Simulation summary

Compound & Space group & System & Theory & Remark & Result \\
\hline
yttrium hexaboride (YB$_6$) & Pm$\bar{3}$m, #221 & F atom occupying a B lattice site (FB), 1/24 substitution & HSE & - & DOS within ~0.4 eV of E$_F$ 0.104 states/eV per atom \\
Cs$_2$PbF$_6$ & P$\bar{3}$m1, #164 & neutral missing Cs atom (VCs), 27-atom supercell & r²SCAN & - & mean outward NN displacement Δr around the defect 0.084 Å; largest displacement of a host atom 0.135 Å \\
In$_2$GaAl$_3$N$_6$ & R3, #146 & neutral missing In atom (VIn) (site 1 of 2), 48-atom supercell & GW (G0W0 from r²SCAN) & - & calculated max. energy gap near E$_F$ 1.129 eV; calculated E$_{LUMO}$ − E$_{HOMO}$ 1.113 eV \\
Sn$_2$Ge$_3$ & Cm, #8 & Mn atom occupying a Sn lattice site (MnSn) (next to 3 Ge and 1 Sn), 1/12 substitution & r²SCAN & - & cell length a 7.361 Å; unit-cell parameter b 21.36 Å; c-axis length 4.197 Å; avg. dopant–NN distance (4 neighbors) 2.534 Å; lattice volume change on a per-atom basis -1.476 % \\
TiVO$_4$ & Pmc2$_1$, #26 & neutral missing vanadium atom ($\mathrm{Va_{V}}$), 24-atom supercell, referenced to the pure elements & r²SCAN & - & ΔE$_f$ 7.27 eV \\
Ti$_6$Ru$_5$Ir & Immm, #71 & Hf atom occupying a Ti lattice site (HfTi) (next to 2 Ir and 6 Ru), 1/12 substitution & PET-OMat-S (machine-learned potential) & - & substitutional energy 0.16 eV \\
Ta$_2$NbW$_4$ & Cm, #8 & vanadium atom occupying a Ta lattice site (8-fold site), 1/8 substitution & r²SCAN & - & substitutional energy 0.08 eV \\
Ti2SiGe3 & Pm & - & r²SCAN & - & mass per unit volume 6.062 g/cm^3; mean NN distance 2.582 Å; average distance from Si to its 8 nearest neighbors 2.641 Å; average distance from Ge to its 8 nearest neighbors 2.688 Å \\
Ca2Au4Zn3Sn & P-4m2 & neutral Zn vacancy (8-fold site), 30-atom cell, from the pure elements & PET-OMAD-S (machine-learned potential) & - & ΔE$_f$ 0.71 eV \\
Ta5WAu2 & P-4m2 & - & GGA-PBEsol & - & DOS within ~0.4 eV of E$_F$ 1.095 states/eV per atom; ΔE$_{mix}$ vs. Pm$\bar{3}$n W$_3$Au and Pm$\bar{3}$n Ta$_3$Au -0.217 meV/atom \\
V3Cu & Cmmm & (010) surface, 9.7 Å film & HISS & - & calculated VBM–CBM gap 0.00 eV \\
RuIn$_2$BiO$_8$ & Cmmm, #65 & neutral missing O atom (VO) (next to 1 Bi, 1 In and 1 Ru), 24-atom supercell & PBEsol+DMFT & - & largest lasting magnetic moment of any d shell in the paramagnetic regime 2.237 μB; maximum instantaneous local moment of a d shell 2.596 μB \\
Ir$_5$Al$_6$ & C2/m, #12 & Cd atom occupying an Al lattice site (CdAl) (12-fold site), 1/18 substitution & HSE & doubtful: it includes the strain energy of another functional's geometry & substitutional energy 2.33 eV \\
BaPdO$_3$ & C2/m, #12 & - & r²SCAN & - & volume 14.9 Å³/atom \\
Sc4SiTe3 & P2/c & - & r²SCAN & - & cell length a 7.137 Å; unit-cell parameter b 8.228 Å; c-axis length 7.046 Å \\
Ti$_{10}$Ge$_3$Si$_3$ & Amm2, #38 & Sb atom occupying a Si lattice site (SbSi) (site 2 of 2), 1/6 substitution & LDA & - & DOS within ~0.4 eV of E$_F$ 0.777 states/eV per atom \\
PrAlH$_6$ & R$\bar{3}$m, #166 & - & GGA-PBEsol & - & net magnetization 0.25 μB/atom \\
SnSiC$_2$ & R3m, #160 & Bi atom occupying a Sn lattice site (BiSn), 1/7 substitution & GGA-PBEsol & - & substitutional energy 1.92 eV \\
YScGa & Pnma, #62 & (001) surface, 8.2 Å thick & r²SCAN+SOC & - & DOS within ~0.2 eV of E$_F$ 1.102 states/eV per atom \\
MgI2 & P3m1 & sheet, 2 layers & optB86b-vdW & - & directionally averaged hole effective mass (harmonic mean) 0.679 m_0 \\
W$_4$MoC$_5$ & P$\bar{6}$m2, #187 & - & vdW-DF2 & - & DOS within ~0.4 eV of E$_F$ 0.177 states/eV per atom \\
Mn$_2$ZrGe$_2$ & - & thin (100)-oriented layer, approximately 8 Å thick, indexed in the ordered unit cell, with Ni on the outermost Mn sites & AM05 & - & work function 3.95 eV \\
AgZnAsO$_4$ & I$\bar{4}$, #82 & - & GGA-PBEsol & - & K$_0$ 48 GPa \\
TiPd2Cd & P4/mmm & - & GGA-PBEsol & - & DOS within ~0.4 eV of E$_F$ 0.883 states/eV per atom \\
HfCuSn & I4/mmm, #139 & Pb atom occupying a Sn lattice site (PbSn), 1/10 substitution & MACE-MPA-0 (machine-learned potential) & - & substitutional energy 0.93 eV \\
VPt7Ge2 & I4/mmm & W substituting for V, 1 in 5 & r²SCAN & - & substitutional energy 1.03 eV \\
Y$_2$InSn$_2$ & P4/mbm, #127 & (100) surface, 15.4 Å thick & r²SCAN & doubtful & DOS within ~0.2 eV of E$_F$ 0.420 states/eV per atom \\
Cs2SrSn2S4 & C2/m & - & GGA-PBEsol & - & isotropic aggregate V$_S$ 1.545 km/s; Debye temperature from elastic constants 163.7 K \\
Pt$_2$Al & Pnma, #62 & Mn atom occupying a Pt lattice site (MnPt) (site 1 of 2), 1/16 substitution & MACE-MPA-0 (machine-learned potential) & - & substitutional energy 0.35 eV \\
Li$_2$SrSe$_2$ & P$\bar{3}$m1, #164 & (11$\bar{2}$0) surface, 8.6 Å thick & TPSS & doubtful: it includes the strain energy of another functional's geometry & surface energy per unit area 0.54 J/m2 \\
Mg$_5$Y$_3$ & Cmmm, #65 & neutral native Mg interstitial ($\mathrm{Mg_{i}}$), 32-atom supercell & BEEF-vdW & - & DOS within ~0.4 eV of E$_F$ 0.806 states/eV per atom \\
Bi$_2$Sb$_4$S$_3$Te$_6$ & Cm, #8 & free-standing 2D crystal, 2 ML & r²SCAN+D3(BJ) & - & cleavage energy 0.30 J/m2 \\